Calculated properties

Compound	Space group	System	Theory	Remark	Result	lab value
Ta2MoCB2	Pm	-	MACE-MPA-0 (machine-learned potential)	-	bulk modulus K 235 GPa	-
AgMg₄Zn	#65	-	PBEsol	-	bulk modulus K 50 GPa	-
ordered Li₃Sb₀.₅As₀.₅	#187	m/n superlattice, m = 1, n = 1	BEEF-vdW	-	electron band mass 0.29 m₀	-
chalcopyrite CdGeAs2	I-42d	-	r2SCAN	doubtful: the gap is so narrow that the bands may be crossed or inverted	theoretical bandgap 0.10 eV	band gap = 0.53 eV
YTi₂Ir₂	#69	-	LDA	-	cell volume per atom 18.4 A^3/atom	-
Fe3PdC	Pm-3m	-	LDA	-	density of electronic states g(E) within roughly 0.2 eV on either side of the Fermi level 1.145 states/eV per atom; spin polarization around the Fermi energy -44.59 %; largest atomic spin magnetic moment 1.991 Bohr magnetons	-
LaTlSe₂	#166	-	PBEsol	-	cell volume per atom 30.8 A^3/atom	-
EuLa₂Ga₃	#123	-	PBEsol	-	density of electronic states g(E) within roughly 0.2 eV on either side of the Fermi level 1.218 states/eV per atom; spin polarization around the Fermi energy 28.61 %; VRH shear modulus G 26.42 GPa; Hill Young's modulus E_H 67.86 GPa; C11 71.31 GPa; C12 40.25 GPa	-
AlNbO4	F-43m	-	HSE06	without LO-TO splitting	highest optical phonon frequency at Γ 1065 cm⁻¹	-
LuSc₃N₂O₃	#8	-	SevenNet-l3i5 (machine-learned potential)	-	cell volume per atom 13.1 A^3/atom	-
Mg2EuAs2	P-3m1	-1.5% biaxial strain in the (0001) plane	r2SCAN	-	lowest q = 0 optical phonon frequency ν_opt (minus sign if imaginary) 100.1 cm⁻¹	-
Mg₂Zn₅O₇	#160	-	PBEsol	-	theoretical bandgap 1.00 eV	-